First-principles data

[RPBE//rev-vdW-DF2] bimolecular surface reaction of Al(CH3)2 and WOCl4 adsorbates to Al(CH3)2Cl and WOCl3 adsorbates on the (110) face of tungsten (remark: this method puts whole depositions too far uphill): reaction energy (each species adsorbed separately) = -1.10 eV
[RPBE//rev-vdW-DF2] protonation of adsorbed acac by CH3OH* to form Hacac* and CH3O* on Ir(111), Hacac: acetylacetone (enol), acac: acetylacetonate (remark: not checked against measurements): reaction energy (each species adsorbed separately) = 0.51 eV
[optB88-vdW//r²SCAN+rVV10] bare TiN(100), reaction MoO2Cl2 → MoO2Cl* + Cl* at a full inhibitor layer of acetylacetone (enol) (bound by Hacac → C5H7O2* + ½ H2; 3.4 per nm²), less one molecule per cell,, 1.78 nm² cell (remark: not checked against measurements): reaction energy (from the separated reactants to the adsorbed products) = -3.20 eV
[r²SCAN+rVV10] borophosphosilicate glass with three B and two P to 14 Si (modelled as Si28B6P4O75), reaction P=O + NH3 → P(NH2)-OH of one molecule with one P=O bond, at one 1.45 Å bond picked for a low transition state, with the attacked P bonded to O at 1.45, O at 1.56, O at 1.57 and O at 1.58 Å, and the double bond's O to P at 1.45 Å, the 2nd of 2 such (remark: this method missed its lab check on reaction energies; the glass is a bond-switching model): reaction energy (from the free gas and the empty glass, negative if favourable) = 0.35 eV
[RPBE//rev-vdW-DF2] elementary step CH3CHCH2* + * → CH3CHCH* + H* on NbSi2(10-12) with Si termination (remark: not checked against measurements): reaction energy (each species adsorbed separately) = -0.23 eV
[optB88-vdW//r²SCAN+rVV10] amorphous MoO3 with 4.1 OH per nm² (a model of molybdenum's native oxide), reaction [C2H5O]* + MoCl5 → Cl* + [C2H5O]MoCl4 at a full inhibitor layer of ethanol (bound by EtOH + OH* → C2H5O* + H2O; 3.4 per nm²), 1.46 nm² cell (remark: not checked against measurements; one patch of a glass that a learned potential made): reaction energy (from the separated reactants to the separated products) = -0.13 eV
[HSE06-D3(BJ)//r²SCAN+rVV10] OH/NH-covered β-Si3N4(0001), with 6.0 OH nm⁻² and 6.0 NH nm⁻², reaction O-H* + Hf(MeCp)2Me2 → O-Hf(MeCp)Me2* + MeCpH (Hf(MeCp)2Me2 = dimethylbis(methylcyclopentadienyl)hafnium), cell footprint 1.50 nm² (remark: not checked against measurements; the slab has a lower form): reaction energy (from the separated reactants to the adsorbed products) = -1.06 eV, reaction energy (from the separated reactants to the separated products) = -0.52 eV, desorption energy of the gaseous product = 0.54 eV
[HSE06-D3(BJ)//r²SCAN+rVV10] Si(111) with one H on each top Si atom, etch step (*Si)GeHF2 → *SiH + GeF2(g) (GeF2 leaving), simulation cell with a 1.15 nm² cross-section parallel to the surface (remark: r2SCAN+rVV10 missed its lab check on desorption): reaction energy (to the separated products) = 0.87 eV, desorption energy of the gaseous product = 0.42 eV
[RPBE//r²SCAN+rVV10] bare Ru(0001), reaction C5H5* + H* → CpH (ligand's removal by adsorbed hydrogen; following CpH → C5H5* + H*), 1.01 nm² cell (remark: not checked against measurements): reaction energy (to the separated products) = 1.27 eV, reaction energy (to the adsorbed products, before desorption) = 0.47 eV, desorption energy of the gaseous product = 0.80 eV
[rev-vdW-DF2] MoO2Br* dissociation to MoOBr* + O* at the (321) surface of molybdenum (remark: this method puts whole depositions too far uphill): reaction energy (each species adsorbed separately) = -0.38 eV
[optB88-vdW//rev-vdW-DF2] SiHCl* dissociation to SiH* + Cl* at the (0001) surface of cobalt (remark: not checked against measurements): reaction energy (each species adsorbed separately) = -0.52 eV
[r²SCAN+rVV10//rev-vdW-DF2] the reaction HCO* → CH* + O* on N-terminated ε-TaN(10-11) (remark: not checked against measurements): reaction energy (each species adsorbed separately) = -1.52 eV
[optB88-vdW//rev-vdW-DF2] the reaction Ti(CH3NCH2)(N(CH3)2)* → Ti(N(CH3)2)* + CH3NCH2* on Al-terminated Al3Ti(110) (remark: this method puts whole depositions too far uphill; the program warned about an electronic state): reaction energy (each species adsorbed separately) = 1.22 eV
[rev-vdW-DF2] hydrogenation of hfac* by H2O* to hfacH* and OH* on Rh(211), Hhfac: hexafluoroacetylacetone (enol), hfac: hexafluoroacetylacetonate (remark: not checked against measurements): reaction energy (each species adsorbed separately) = -0.34 eV
[RPBE//rev-vdW-DF2] SiCl3I(ads) → SiCl2I(ads) + Cl(ads) on Si-terminated tetragonal WSi2(112) (remark: not checked against measurements): reaction energy (each species adsorbed separately) = -1.47 eV
[ωB97M-V//r²SCAN+rVV10] amorphous SiO2 film surface with an areal OH density of 4.1/nm², reaction O-H* + Ru(EtCp)2 → O-Ru(EtCp)* + EtCpH (Ru(EtCp)2 = bis(ethylcyclopentadienyl)ruthenium) at a full inhibitor layer of CF3COOH (bound by CF3COOH + OH* → C2O2F3* + H2O; 3.4 per nm²), less one molecule per cell,, cell footprint 1.45 nm² (remark: not checked against measurements; one patch of a glass that a learned potential made; the separated products may be too high; the slab has a lower form): reaction energy (from the separated reactants to the separated products) = 2.15 eV
[RPBE//rev-vdW-DF2] reaction Ti(CH3)(Cp)* → Ti(Cp)* + CH3* on Si-terminated C54-TiSi2(111) (remark: this method puts whole depositions too far uphill): reaction energy (each species adsorbed separately) = -1.34 eV
[rev-vdW-DF2] reaction of adsorbed SiH4 with adsorbed F to give adsorbed SiH3 and HF on the Si-terminated hexagonal MoSi2(10-11) surface (remark: not checked against measurements): reaction energy (each species adsorbed separately) = 0.43 eV
[rev-vdW-DF2//r²SCAN+rVV10] NiSi(010) without adsorbates, in the Pnma convention that takes b as the shortest axis, reaction MoCl5 → MoCl4* + Cl*, cell footprint 1.13 nm² (remark: not checked against measurements; the slab has a lower form): reaction energy (from the separated reactants to the adsorbed products) = -3.97 eV
[RPBE//r²SCAN+rVV10] MgF2(110), ligand transfer F* + SiCl2(CH3)2 → Cl* + SiFCl(CH3)2, which hands Cl to a top Mg atom (originally bonded to 5 F), simulation cell with a 1.58 nm² cross-section parallel to the surface (remark: not checked against measurements; the ligand ends on another atom): reaction energy (from the separated reactants to the separated products) = 0.12 eV, desorption energy of the gaseous product = -0.29 eV
[RPBE//r²SCAN+rVV10] bare (100) facet of MgO, ligand transfer O* + Hhfac → O-H* + hfac*, which hands hfac to a top Mg atom (originally bonded to 5 O), simulation cell with a 1.41 nm² cross-section parallel to the surface (remark: not checked against measurements): reaction energy (from the separated reactants to the product) = -0.19 eV
[optB88-vdW//r²SCAN+rVV10] amorphous HfO2 film surface with an areal OH density of 6.7/nm², reaction O-H* + Ru(EtCp)2 → O-Ru(EtCp)* + EtCpH (Ru(EtCp)2 = bis(ethylcyclopentadienyl)ruthenium) at a full inhibitor layer of acetylacetone (enol) (bound by Hacac + OH* → C5H7O2* + H2O; 3.3 per nm²), less one molecule per cell,, cell footprint 1.19 nm² (remark: not checked against measurements; one patch of a glass that a learned potential made; the separated products may be too high): reaction energy (from the separated reactants to the separated products) = 1.02 eV
[r²SCAN+rVV10//rev-vdW-DF2] the reaction SiClCH3* → SiCH3* + Cl* on Si-terminated CoSi2(111) (remark: not checked against measurements): reaction energy (each species adsorbed separately) = -0.23 eV
[RPBE//rev-vdW-DF2] loss of one P atom from adsorbed PCH3 to the surface, forming CH3* and P*, on Al-terminated CuAl2(001) (θ phase) (remark: not checked against measurements): reaction energy (each species adsorbed separately) = -0.48 eV